compound	space group	functional	remark	result	lab value
TiCu3Au2	P4/mmm	DFT-r2SCAN	the magnetic order is undecided	largest atomic magnetic moment 0.76 μB; J_s 0.00 T; absolute spin polarisation at the Fermi level 0.00 %; energy by which FM order is favored over the best competing order -2 meV per magnetic atom	-
Ti2RuO6	Pbcn	DFT-r2SCAN	-	largest atomic magnetic moment 1.15 μB; J_s 0.00 T; energy by which FM order is favored over the best competing order -5 meV per magnetic atom	-
triclinic Cs₂NiFeO₄	P-1	DFT-HSE06	-	largest atomic magnetic moment 3.67 μB; J_s 0.00 T; energy by which FM order is favored over the best competing order -465 meV per magnetic atom	-
monoclinic ScCr₃As₃	C2/m	r²SCAN+rVV10	the magnetic order is undecided	largest atomic magnetic moment 3.24 μB; J_s 0.43 T; absolute spin polarisation at the Fermi level 12 %	-
triclinic GaCrGeS₅	P-1	r²SCAN+rVV10	-	largest atomic magnetic moment 2.74 μB; J_s 0.00 T; energy by which FM order is favored over the best competing order -11 meV per magnetic atom	-
orthorhombic FeIn₂Te₄	Pmn2₁	DFT-r2SCAN	-	largest atomic magnetic moment 3.32 μB; J_s 0.00 T; energy by which FM order is favored over the best competing order -95 meV per magnetic atom	-
tetragonal TaCo₆Ni	P4/mmm	DFT-r2SCAN	-	largest atomic magnetic moment 2.09 μB; J_s 1.09 T; absolute spin polarisation at the Fermi level 83 %; energy by which FM order is favored over the best competing order 13 meV per magnetic atom	-
brownmillerite-type Sr₂Fe₂O₅	Ima2	r²SCAN+U	-	largest atomic magnetic moment 3.89 μB; J_s 0.00 T; energy by which FM order is favored over the best competing order -238.4 meV per magnetic atom	Sr2Fe2O5 (Pnma): ordered moment = 4.5 μB (for Fe, 77 K)
monoclinic FeScAlCrTe₆	P2₁/m	r²SCAN+rVV10	-	largest atomic magnetic moment 3.13 μB; J_s 0.00 T; absolute spin polarisation at the Fermi level 0.00 %; energy by which FM order is favored over the best competing order -25 meV per magnetic atom	-
hexagonal Ba₂FeCrO₅	P-6m2	r²SCAN+U	-	largest atomic magnetic moment 3.61 μB; J_s 0.00 T; energy by which FM order is favored over the best competing order -145 meV per magnetic atom	-
trigonal Sc₆Mn₃Ni₆Ir₂Ga	P-3m1	DFT-r2SCAN	the magnetic order is undecided	largest atomic magnetic moment 3.12 μB; J_s 0.00 T; absolute spin polarisation at the Fermi level 0.00 %; energy by which FM order is favored over the best competing order -175 meV per magnetic atom	-
MnRu	Pm-3m	DFT-r2SCAN	-	largest atomic magnetic moment 3.41 μB; J_s 1.37 T; absolute spin polarisation at the Fermi level 62 %; energy by which FM order is favored over the best competing order 28 meV per magnetic atom	-
tetragonal Ca₃La₂Fe₂Nb₂As₂N₆S	I4/mmm	DFT-PBEsol	-	largest atomic magnetic moment 1.32 μB; J_s 0.00 T; absolute spin polarisation at the Fermi level 0.00 %; energy by which FM order is favored over the best competing order -21 meV per magnetic atom	-
trigonal Mg₃Ni₃Fe₂O₉	P31m	r²SCAN+U	-	largest atomic magnetic moment 4.00 μB; J_s 0.28 T; energy by which FM order is favored over the best competing order -58 meV per magnetic atom	-
triclinic Ba₂MoN₂	P-1	r²SCAN+rVV10	-	largest atomic magnetic moment 0.07 μB; J_s 0.00 T; absolute spin polarisation at the Fermi level 0.00 %; energy by which FM order is favored over the best competing order -65 meV per magnetic atom	-
tetragonal Ti₂W₈Fe₅	P4₂/mnm	DFT-r2SCAN	-	largest atomic magnetic moment 2.55 μB; J_s 0.00 T; absolute spin polarisation at the Fermi level 0.00 %; energy by which FM order is favored over the best competing order -49 meV per magnetic atom	-
monoclinic Bi₅V₂O₁₂	C2	r²SCAN+U	-	largest atomic magnetic moment 0.78 μB; J_s 0.00 T; energy by which FM order is favored over the best competing order -2 meV per magnetic atom	-
BaYNiO4	P21/c	r²SCAN+U	the magnetic order is undecided	largest atomic magnetic moment 0.89 μB; J_s 0.11 T; energy by which FM order is favored over the best competing order 0.0 meV per magnetic atom	-
Au2RuMoO6	P3	DFT-r2SCAN	the magnetic order is undecided	largest atomic magnetic moment 1.32 μB; J_s 0.07 T; absolute spin polarisation at the Fermi level 14 %; energy by which FM order is favored over the best competing order -35 meV per magnetic atom	-
orthorhombic Ti₄MoNi₃	Cmcm	DFT-PBEsol	the magnetic order is undecided	largest atomic magnetic moment 0.16 μB; J_s 0.02 T; absolute spin polarisation at the Fermi level 4 %; energy by which FM order is favored over the best competing order 0.0 meV per magnetic atom	-
orthorhombic Zn₂CrS₄	Pnnm	r²SCAN+rVV10	-	largest atomic magnetic moment 2.60 μB; J_s 0.18 T; energy by which FM order is favored over the best competing order 15 meV per magnetic atom	-
orthorhombic WReCo₂	Amm2	DFT-r2SCAN	-	largest atomic magnetic moment 1.51 μB; J_s 0.00 T; absolute spin polarisation at the Fermi level 0.00 %; energy by which FM order is favored over the best competing order -14 meV per magnetic atom	-
NbFeCo	Imma	DFT-r2SCAN	-	largest atomic magnetic moment 2.68 μB; J_s 1.26 T; absolute spin polarisation at the Fermi level 8 %; energy by which FM order is favored over the best competing order 15.2 meV per magnetic atom	-
Zr3FeB4	Pmmm	DFT-r2SCAN	the magnetic order is undecided	largest atomic magnetic moment 1.96 μB; J_s 0.12 T; absolute spin polarisation at the Fermi level 15 %; energy by which FM order is favored over the best competing order 1 meV per magnetic atom	-
cubic Mn₄B₆O₁₂Te	I-43m	r²SCAN+U	-	largest atomic magnetic moment 4.10 μB; J_s 0.00 T; energy by which FM order is favored over the best competing order -18 meV per magnetic atom	-
MgMn2N2	C2/m	DFT-r2SCAN	-	largest atomic magnetic moment 2.94 μB; J_s 0.00 T; absolute spin polarisation at the Fermi level 0.00 %	-
rhombohedral TiCoZnSb₂	R3m	r²SCAN+rVV10	-	largest atomic magnetic moment 1.18 μB; J_s 0.00 T; absolute spin polarisation at the Fermi level 0.00 %; energy by which FM order is favored over the best competing order -9 meV per magnetic atom	-
orthorhombic Sr₂Mo₂O₅	Cmcm	DFT-r2SCAN	-	largest atomic magnetic moment 0.86 μB; J_s 0.00 T; absolute spin polarisation at the Fermi level 0.00 %	-
cubic Cu₈NiTa₁₀F₆₀	Im-3m	r²SCAN+U	the magnetic order is undecided	largest atomic magnetic moment 1.77 μB; J_s 0.01 T; energy by which FM order is favored over the best competing order 0.0 meV per magnetic atom	-
D022 VPd₃	-	DFT-r2SCAN	-	largest atomic magnetic moment 1.61 μB; J_s 0.00 T; absolute spin polarisation at the Fermi level 0.00 %; energy by which FM order is favored over the best competing order -80 meV per magnetic atom	-
trigonal TiAg₂	P-3m1	r²SCAN+D4	-	largest atomic magnetic moment 0.40 μB; J_s 0.00 T; absolute spin polarisation at the Fermi level 0.00 %; energy by which FM order is favored over the best competing order -10 meV per magnetic atom	-
trigonal BiRu₂O₆	P-31m	DFT-r2SCAN	-	largest atomic magnetic moment 1.29 μB; J_s 0.00 T; energy by which FM order is favored over the best competing order -39 meV per magnetic atom	-